Computed values

When W<sub>2</sub>TaC<sub>3</sub> (P-6m2) is calculated with PBEsol, the volume is 10.6 Å³/atom.

When TiNbMoC2 (R3m) is calculated with PET-OMat-S (machine-learned potential), the lowest optical phonon at the zone centre (negative if imaginary) is 137.1 cm⁻¹.

When VZn<sub>3</sub> (Pm-3m) (at 8 GPa) is calculated with PBEsol, the bulk modulus is 172 GPa.

When Ge<sub>5</sub>Si (P3m1) (ε<sub>biax</sub> = +2.25% in the (11-20) plane) is calculated with PBEsol, the lattice constant a is 4.049 Å, the lattice constant c is 9.981 Å, the density is 4.659 g/cm³, the mean distance to the nearest neighbour is 2.456 Å, the shortest distance from Ge to its first shell of neighbours is 2.445 Å and the longest distance from Ge to its first shell of neighbours is 2.508 Å.